Computed values

We ran r²SCAN on NbTaLa₂O₈ [No. 8] (superlattice with 1/1 periodicity) and found that its conduction-band effective mass is 1.13 mₑ. We ran r2SCAN+D3(BJ) on HgCdC₂N₄ [No. 166] (superlattice with 2/2 periodicity) and found that its conduction-band effective mass is 0.86 mₑ. We ran r²SCAN on TiZrBa₂O₆ [No. 123] (superlattice with 1/1 periodicity) (remark: doubtful) and found that its conduction-band effective mass is 0.75 mₑ. We ran HSE on ScRbS₂ [No. 160] and found that its conduction-band effective mass is 0.72 mₑ.